Formula; System; Method; Remark; Result
slab model of the monoclinic Hf0.5Zr0.5O2 (-111) surface (P21/c, free-standing, 6 cation layers); Hf and Zr in alternate planes, bare, doped with 1 Ti for Hf per 44 Å² cell, dopants in the outermost cation layer; r2SCAN+rVV10; not checked against measurements; "dissolution energy of rutile TiO2 with displaced host cations forming monoclinic HfO2 0.072 eV per Ti; doping-induced change in the vacuum level difference (dopant-side surface minus opposite surface) 0.18 eV"
free-standing HfO2 slab (parent phase: polar orthorhombic Pca21, orientation: (100), cation layers: 6); polar axis c, 1×2 cell, bare, doped with 1 Ti for Hf per 51 Å² cell, dopants in the middle layers; r2SCAN on r2SCAN+rVV10 geometries; "not checked against measurements; the doped film is only metastable"; "dissolution energy of rutile TiO2 with displaced host cations forming monoclinic HfO2 0.071 eV per Ti; size of the change in the vacuum-level discontinuity caused by doping 0.10 eV"